* LiZn2GaCd (space group I-4m2): HSE06 (remark: doubtful: it relaxed to a cell whose proportions differ from the given one's by over 8%) formation energy 0.04 eV per atom
* Ni3Al2Si (space group P4/mmm, #123): PBEsol formation energy -0.62 eV per atom
* RbBrF2 (space group P63/mmc): BLYP (remark: doubtful: it relaxed to a cell whose proportions differ from the given one's by over 8%) formation energy -1.99 eV per atom
* CsNa2Au3Bi2 (space group R-3m, #166): PBEsol (remark: doubtful: it relaxed to a cell whose proportions differ from the given one's by over 8%) formation energy -0.30 eV per atom
* SrPbSSe (space group P4/mmm, #123): WC formation energy -1.34 eV per atom
* Cu2Al2STe3 (space group C2, #5): PBEsol formation energy -0.40 eV per atom
* RbIBr2 (space group P63/mmc, #194): r²SCAN formation energy -1.19 eV per atom
* SrGa2O4 (space group P21): r²SCAN formation energy -2.45 eV per atom